DFT results

compound & case & functional & remark & result \\
\hline
decomposition of CHC* to C2* + H* on Ru/Si-terminated RuSi(110) in the CsCl structure type, preloaded with 14.4 Si/nm² & slab area 0.97 × 10⁻¹⁴ cm² per cell & RPBE//rev-vdW-DF2 & the barrier may be too high, as the path starts above the reactants' lowest state; the surface itself rearranges & difference in gas-referenced transition-state energy between the covered and clean surfaces (covered − clean) 0.26 eV \\
the reaction CH3CHOH* → CH2CHOH* + H* on Pt(111) & - & optB88-vdW//rev-vdW-DF2 & the same calculation in rev-vdW-DF2 missed its lab check & activation energy from the adsorbed reactant 0.86 eV \\
interstitial H in non-crystalline In-Si oxide of metal ratio In:Si = 14:1 & net charge -1, H bridging three In atoms at 1.97, 2.00 and 2.01 Å, minimum H–O separation 2.50 Å & r2SCAN meta-GGA & a learned potential made the glass; this method's wavenumbers just missed their lab check & highest hydrogen mode frequency, harmonic 1336 1/cm; net Bader charge of H -0.50 e \\
amorphous GeSe2 & reaction Ge-Se + NH3 → Ge-NH2 + H-Se of one molecule with one Ge-Se bond, at one 2.4 Å bond picked as typical, with the attacked Ge bonded to 4 Se, and the leaving Se to 2 Ge at an angle of 101° to the bond & PBE0-D3(BJ) on r2SCAN+rVV10 geometries & a learned potential made the glass & calculated zone-center band gap of the bare supercell before adding the molecule 2.25 eV; calculated Eg (supercell, Γ, pre-reaction complex) 2.11 eV; calculated HOMO–LUMO gap of the product cell at Γ 2.28 eV \\
reaction Ru(CH3)Cp(CO)2* → Ru(CH3)(CO)2* + (Cp)* on Ru(0001) precovered with 1.9 (Cp) per nm² & slab area 1.59 × 10⁻¹⁴ cm² per cell & harmonic transition-state theory on optB88-vdW//rev-vdW-DF2 & the same calculation in rev-vdW-DF2 missed its lab check on clean surfaces' barriers; only an estimate, as no saddle converged; may be too fast, as any rise to the separated fragments isn't counted & decadic logarithm of the forward rate coefficient in s⁻¹ at 200 °C 6.7; decadic logarithm of the forward rate coefficient in s⁻¹ at 300 °C 7.8; decadic logarithm of the forward rate coefficient in s⁻¹ at 400 °C 8.6; log10 of the reactive sticking coefficient at 300 °C, neglecting site blocking by the layer 0.0 \\
fluorinated hexagonal La2O3(0001), with 15.0 F per nm² & band of the La-F stretch of F bonded to three La (mixed with the symmetric La-F stretch of F bonded to two La; antisymmetric La-F stretch of F bonded to three La; one mode per cell), computational cell 1.2 nm² in area & DFT (PBEsol) & one of several forms of this termination & average length of the stretching bonds 2.397 angstrom \\
(111)-oriented TiN with one NH on every N site of the next growth layer & Ti atom (in Cl2Ti; bonded to 2 Cl, and to 3 N of the surface) of the adsorbed product of the step N-TiCl3* + H → N-TiCl2* + HCl (earlier: TiCl4 binds at N-H and loses Cl as HCl), θ = 1.08 nm⁻² & r2SCAN ΔSCF on r2SCAN+rVV10 geometries & its lab check passed, but had no case like this; an idealized termination; the product may have lower forms; less sure for a transition metal in a compound & Ti 2p3/2 relative binding energy (substrate line set to zero) 0.68 eV; initial-state part of BE(Ti 2p3/2) − BE(substrate Ti 2p3/2) 0.51 eV; final-state (screening) contribution to the Ti 2p3/2 binding energy shift from the substrate line 0.17 eV \\
reaction Rh(Cp)* → Rh(cyclo[CCHCHCHCH])* + H* on Al/Rh-terminated RhAl(110) precovered with 2.0 Al(CH3) per nm² & slab area 1.01 × 10⁻¹⁴ cm² per cell & optB88-vdW//rev-vdW-DF2 & this method puts whole depositions too far uphill; an adsorbed state may be short-lived & reaction energy E_rxn, non-interacting separate adsorbates 0.66 eV \\